{"formula": "W₂GeSiO₈", "sg": "Cmm2, #35", "xc": "PET-OMat-S (machine-learned potential)", "lowest optical phonon at the zone centre (negative if imaginary) [cm⁻¹]": 149.8}
{"formula": "ScBi₂InO₆", "sg": "R3̄, #148", "xc": "MACE-MPA-0 (machine-learned potential)", "volume [Å³ per atom]": 15.0}
{"formula": "CoNi₃Si₄", "sg": "R3, #146", "case": "(0001) in-plane biaxial strain of -3%", "xc": "DFT (PBE)", "strain normal to the (0001) plane [%]": 2.992}
{"formula": "Hg2Mg2SeSTe2", "sg": "Pmm2", "xc": "DFT-LDA", "electron effective mass [electron masses]": 0.07}
{"formula": "FeMn₂PtNi₄", "sg": "P4mm, #99", "xc": "DFT (r2SCAN)", "magnetic moment [μB per atom]": 1.72}
{"formula": "GaSc4N5", "sg": "I4/m", "xc": "PET-OMat-S (machine-learned potential)", "volume [Å³ per atom]": 11.3}
{"formula": "NbReSe₂Te₂", "sg": "P3m1, #156", "xc": "vdW-DF-cx", "remark": "doubtful", "largest spin moment on one atom [μB]": 0.000}
{"formula": "Ag2CdTl", "sg": "Pmm2", "case": "-3% uniaxial strain along [100]", "xc": "DFT (PBEsol)", "remark": "doubtful", "mean Fermi velocity [10⁵ m/s]": 9.362}
{"formula": "AuGaO₂", "sg": "P6₃/mmc, #194", "xc": "SevenNet-0 (machine-learned potential)", "formation energy [eV per atom]": -1.19}
{"formula": "ordered CdS₀.₅Te₀.₅", "sg": "P3m1, #156", "case": "(0001) in-plane biaxial strain of +4.5%", "xc": "DFT (PBEsol)", "energy relative to the unstrained cell [meV/atom]": 26.52, "mean in-plane stress, positive in tension [GPa]": 3.204}
{"formula": "ZrPtSi₄", "sg": "Amm2, #38", "xc": "RPBE", "density of states within about 0.2 eV of the Fermi level [states/eV per atom]": 0.468}
{"formula": "CaCoNiBi2", "sg": "I-4m2", "xc": "MACE-MPA-0 (machine-learned potential)", "remark": "doubtful: it relaxed to a cell whose proportions differ from the given one's by over 8%", "formation energy [eV per atom]": -0.06}